We ran HISS on the HfAu₂Al (101̄0) surface [#194] (film thickness 11.4 Å) (remark: doubtful: it includes the strain energy of another functional's geometry) and found that its surface energy γ is 1.97 J m-2.

We ran PBEsol on the (11-20) surface of ScMoC2 [P63/mmc] (4.7 Å film) and found that its surface energy γ is 2.93 J m-2.

When the Rb₂RhF₆ (112̄0) surface [#164] (film thickness 11.8 Å) is calculated with r2SCAN+D3(BJ) (remark: doubtful: it includes the strain energy of another functional's geometry), the surface energy γ is 0.44 J m-2.

We ran PET-OMAD-S+D3(BJ) (machine-learned potential) on the ordered Hg₀.₇₅Zn₀.₂₅Te (112̄0) surface [#160] (film thickness 6.8 Å) and found that its surface energy γ is 0.42 J m-2.

When the LaIrAuGa₂ (100) surface [#129] (film thickness 6.4 Å) is calculated with r2SCAN, the surface energy γ is 1.15 J m-2.

When the NbAuAl (112̄0) surface [#187] (film thickness 6.6 Å) is calculated with r2SCAN, the surface energy γ is 1.83 J m-2.

When the half-Heusler GdPdBi (110) surface (film thickness 11.8 Å) is calculated with HSE06 (remark: doubtful: it includes the strain energy of another functional's geometry), the surface energy γ is 1.09 J m-2.

We ran PBEsol on the Y₂ZnAl (110) surface [#225] (film thickness 5.0 Å) and found that its surface energy γ is 1.24 J m-2.